DFT results

* alpha-GaN, B dopant on a Ga site next to a Ga vacancy, charge 0, spin 3/2, about C1 symmetry, nucleus: Ga with 4 N at 1.92 to 1.95 Å, 5.44 Å from the atom with the most spin: PBEsol on HSE06 geometries (remark: the isotropic part lacks core polarization) A_iso(⁶⁹Ga) -28.5 MHz, axial hyperfine coupling constant b of ⁶⁹Ga (with A∥ = a + 2b) -0.53 MHz